[r²SCAN+D3(BJ)] SrNa6F8 (#148): electron effective mass m* = 0.57 m_0